When the gas-phase dissociative ionization e⁻ + GaMe(OMe)2 → GaMe(OMe)⁺ + OCH3 + 2 e⁻ is calculated with B2GP-PLYP-D3(BJ)//ωB97X-D3(BJ) (remark: not checked against measurements), the minimum energy thermochemically required for the reaction at 0 K is 10.42 eV.

When cubic AlRu (Pm-3m, cubic) (compressive loading in the [100] direction, uniaxial stress state) is calculated with DFT (r2SCAN) (remark: the structure may change to another form before the highest stress; past the first instability in r2SCAN), the compressive true stress σ_true at 30% compressive strain is 170.4 GPa.

We ran PBE0-D3(BJ)//ωB97X-D3(BJ) on dissociative electron ionisation of an isolated GeBr2I2 molecule into GeBrI2⁺, atomic bromine and 2 outgoing electrons (remark: not checked against measurements) and found that its minimum energy thermochemically required for the reaction at 0 K is 10.71 eV.

When an O atom (bonded to 4 Zn at 1.93 to 2.04 Å) in amorphous In-Zn oxide (In:Zn = 1:3) (defect-free, quenched sample 4) is calculated with DFT (r2SCAN) (remark: such values missed their lab check; a learned potential made the glass; the sign means little, as η is near 1), the electric quadrupole coupling constant C_Q of the O-17 nucleus is 1.47 MHz and the ηQ is 0.90.

When the reaction Ti(C6H6)* → Ti* + C6H6* on Al-terminated γ-TiAl(110) is calculated with rev-vdW-DF2, the dTS(Ti-C), breaking bond is 4.12 Å, the TS imaginary mode frequency with a frozen slab (absolute value) is 28 cm-1, the q_ads(TS), net Bader charge is 0.19 e and the zero-point energy contribution to the forward activation barrier is 0.00 eV.

We ran r²SCAN-D4//ωB97X-D3(BJ) on the gas-phase dissociative electron attachment e⁻ + Si(iPr)Cl3 → SiCl3 + iPr⁻ (remark: not checked against measurements) and found that its minimum energy thermochemically required for the reaction at 0 K is 3.76 eV.

We ran r²SCAN on HSE06 geometries on the oxygen–hydrogen complex (O_{i}–H_{i}) in A-La2O3 (charge 0, spin 1/2, about Cs symmetry, nucleus: La with 8 O at 2.34 to 3.02 Å, 2.39 Å from the atom with the most spin) (remark: this charge is never the stable one; the isotropic part lacks core polarization) and found that its isotropic hyperfine constant a_iso of ¹³⁹La is -19.6 MHz and its anisotropic ¹³⁹La hyperfine coupling constant b (A∥ = a + 2b) is -0.47 MHz.

We ran r²SCAN+rVV10 with HSE06 band edges on Mo on Al's site in AlSb (F-43m) (remark: spin-orbit coupling matters here, and is left out; less sure for a partly filled d or f shell) and found that its (+/0) CTL above the VBM is 0.82 eV, its (+/0) CTL below the CBM is 0.94 eV, its (0/2-) CTL above the VBM is 1.31 eV and its (0/2-) CTL below the CBM is 0.45 eV.

When the reaction C4H7O2* + H* → nPrCOOH at a full inhibitor layer of butanoic acid (bound by nPrCOOH + OH* → C4H7O2* + H2O; 5.0 per nm²) on amorphous HfO2 with 6.7 OH per nm² (1.19 nm² cell) is calculated with rev-vdW-DF2//r²SCAN+rVV10 (remark: r2SCAN+rVV10 missed its lab check on layers' densities and losses; one patch of a glass that a learned potential made), the activation energy Ea is 1.30 eV, the ΔEr (products adsorbed on the surface) is 1.29 eV, the energy of reaction to the separated products is 2.27 eV and the energy cost of desorbing the volatile by-product is 0.98 eV.

When a Zn atom (bonded to 4 O; 3.46 Å from the defect) at an O vacancy (charge +2; the missing O was bonded to 2 In and 1 Zn; nearest metals Zn at 2.1 Å, In at 2.2 Å, In at 2.3 Å, In at 3.3 Å and Zn at 3.5 Å) in amorphous In-Ga-Zn oxide (In:Ga:Zn = 2:1:3) is calculated with DFT (r2SCAN) (remark: not checked against measurements; a learned potential made the glass; without the cell's charged background, about 0.2 eV higher per unit of positive charge; with the core hole its sign may differ), the initial-state ΔBE(Zn 1s) vs. the Zn mean in the defect-free film is 0.23 eV and the initial-state Zn 1s core-level shift (CLS) from the same atom's binding energy in the pristine structure is 0.10 eV.

We ran a collision-limit estimate on PBE0-D3(BJ) on the gas-phase reaction Ge(iBu)Cl3 → GeCl3 + iBu (remark: not checked against measurements) and found that its upper limit of log10 k∞ (k∞ in s⁻¹) at 200 °C is -14.1, its upper limit of log10 k∞ (k∞ in s⁻¹) at 300 °C is -8.1 and its upper limit of log10 k∞ (k∞ in s⁻¹) at 400 °C is -3.9.

We ran r²SCAN ΔSCF on r²SCAN+rVV10 geometries on an F atom (bonded to Si of the surface) of reacted SiF4 (split into F3Si (on N) and F (on Si)) on Si3N4 (amorphous, 4.3 NH2 + 4.3 NH per nm²) (θ = 0.86 nm⁻²) (remark: its lab check passed, but had no case like this; one small patch, and a learned potential made the glass; the surface is metastable, as it has a lower form; other products may be lower) and found that its binding energy Eb of the fluorine 1s level with respect to the vacuum level of the surface without adsorbates (calibrated to one measured line) is 689.84 eV.

We ran DFT (r2SCAN) on an O atom (bonded to 1 Ga and 3 Zn; 3.18 Å from the defect) at interstitial H (charge -1; as a hydroxyl; nearest metals Zn at 2.3 Å, Zn at 2.4 Å, Ga at 2.5 Å, Zn at 2.5 Å and Zn at 2.6 Å) in non-crystalline Ga-Zn oxide of metal composition Ga:Zn = 1:5 (remark: such values missed their lab check; a learned potential made the glass; it may ionize in a larger cell; metals trap two of the electrons, and in HSE06 such forms are almost never as stable as charge +1; includes a lasting rearrangement of the glass) and found that its electric quadrupole coupling constant C_Q of the O-17 nucleus is -3.44 MHz and its ηQ is 0.74.

We ran r²SCAN+rVV10 on a bilayer of MoSSe (S-Mo-Se from the bottom) sliding from AbA BcB to AbA CaC stacking (sites lettered from the bottom, anions in capitals) (remark: not checked against measurements) and found that its activation barrier Ea for lateral sliding from the AbA CaC stacking order is 11.90 meV per unit cell and its peak interlayer shear stress (out of AbA BcB stacking) is 506 MPa.

When the gas-phase reaction Rh(acac)(cod) → Rh(cod) + acac (acac: acetylacetonate, cod: 1,5-cyclooctadiene) is calculated with PBE0-D3(BJ) (remark: not checked against measurements), the reaction enthalpy at 298 K is 410.7 kJ mol⁻¹ and the ΔrS(298 K, 1 bar) is 227 J/(mol K).

When a Ga atom (bonded to 3 O at 1.80 to 1.87 Å and 1 F at 1.91 Å; bonded to the added F; 0.4 Å into the amorphous InGaZn4O7 from the interface) at an O vacancy with added F (charge +1; 0.3 Å into the amorphous InGaZn4O7 from the interface) in a stack of HfO2 on InGaZn4O7 (both amorphous) is calculated with PBEsol ΔSCF on HSE06 geometries (remark: atoms' shifts narrowly missed their lab check; one small model of the interface), the XPS binding-energy shift of Ga 2p from the same atom's defect-free value is 0.58 eV, the Ga 2p core-level shift in the initial-state approximation, with respect to the same atom in the absence of the defect is 0.52 eV and the screening part of the defect-induced Ga 2p core-level shift (same atom, with vs. without the defect) is 0.06 eV.

We ran rev-vdW-DF2 on an ordered monolayer of the phosphonic acid C2H7O3P (R-PO(OH)2 → RPO3H* + H*, R = ethyl, H* on a surface anion) on bare anatase TiO2(101) (5.17 molecules per nm², 2 per cell) (remark: this kind of calculation missed its lab check; such changes were mostly too negative; protons moved, so the layer isn't quite the equation's product) and found that its work function shift ΔΦ on coating (vacuum-level step, excluding band bending) is -1.58 eV.

When orthorhombic Al6Ru (Cmcm, orthorhombic) (r2SCAN-optimized geometry with lattice parameters b < a < c) is calculated with r²SCAN with spin–orbit coupling + Boltzmann transport with a constant relaxation time (remark: the same calculation in r2SCAN missed its lab check on Hall coefficients for a constant mean free path; a component's sign depends on the scattering that is assumed; so anisotropic that a polycrystal's value can lie far from the mean), the low-field ordinary Hall constant at 295 K for a field applied along the a direction (positive if hole-like) is 0.759 ×10⁻¹⁰ m³/C, the ordinary low-field Hall coefficient RH for B ∥ b at 295 K (negative for electrons) is 9.83 ×10⁻¹⁰ m³/C, the ordinary weak-field Hall coefficient at 295 K with the field along the c axis (negative for electron-like carriers) is 21.4 ×10⁻¹⁰ m³/C and the ordinary Hall coefficient R0 in the weak-field limit at 295 K, averaged over directions (negative for electron-like carriers) is 10.6 ×10⁻¹⁰ m³/C.

When a chromium-for-gallium substitution (Cr_{Ga}) in alpha-GaN (charge +1, spin 1, about C3v symmetry, nucleus: Ga with 4 N at 1.93 to 2.00 Å, 3.18 Å from the atom with the most spin, mean of 3 alike) is calculated with r²SCAN on HSE06 geometries, the ⁶⁹Ga nuclear quadrupole coupling eQV_zz/h is 17.2 MHz and the spin-up minus spin-down electron count in the atom's Voronoi cell is 0.008 electrons.

We ran r²SCAN+rVV10 on the ligand transfer O* + Hacac → O-H* + acac*, which hands acac to a top Y atom (originally bonded to 5 O) on bare (111) facet of bixbyite-structured Y2O3 (periodic surface cell, 1.94 nm² in area) and found that its Bader charge on the reacting Y atom in the transition state is 2.19 e and its Bader charge on the reacting H atom in the transition state is 0.65 e.

We ran RPBE//rev-vdW-DF2 on CH2C(CH2)NH(a) → CH2C(CH2)N(a) + H(a) on the Si-terminated (111) face of NiSi2 (remark: not checked against measurements) and found that its reaction energy for separately adsorbed reactants and products is 0.44 eV.

When Ti(NH3)Cl2* → TiCl2* + NH3* on N/Ti-terminated TiN(100) is calculated with harmonic transition-state theory on rev-vdW-DF2 (remark: this method missed its lab check on barriers), the lg(k_fwd/s⁻¹) at 200 °C is 9.5, the lg(k_fwd/s⁻¹) at 300 °C is 10.0, the lg(k_fwd/s⁻¹) at 400 °C is 10.3 and the log10(k_rev/s⁻¹) at 300 °C, per site at unit coverages is 10.3.

We ran r²SCAN + Boltzmann transport with a constant relaxation time on rock-salt LaSb (Fm-3m, cubic) (r2SCAN-relaxed structure) (remark: this method missed its lab check on Hall coefficients for a constant mean free path; without dispersion, so weakly bound layers or chains may lie too far apart; its Fermi surface is small, so slight doping could change this greatly) and found that its ordinary low-field Hall coefficient RH at 295 K (negative for electrons) is -227 ×10⁻¹⁰ m³/C.

We ran rev-vdW-DF2//r²SCAN+rVV10 on SnCl4 on clean α-Al2O3(0001) (coverage 0.73 per nm², reacted: split into SnCl3 (on Al and O) and Cl (on Al), 1 Sn-Cl bond opened) (remark: not checked against measurements; other products may be lower) and found that its reaction energy for chemisorption from the gas, with reaction at the surface (negative = exothermic) is -3.70 eV.